DFT results

With HSE06 at r²SCAN's lattice, we obtain for C on O's site next to Si on Hf's site in HfO2 [Pca21] (charge +1, at a 4-fold site of O, C1 symmetry) a C-O bond distance at the defect site of 1.422 Å and an average Si–O bond length over 3 bonds to the defect Si of 1.662 Å.